B4 Ta1 W1 (P$\bar{6}$m2, No. 187)
functional: PET-OMat-S (machine-learned potential)
mean atomic volume: 9.5 Å3/atom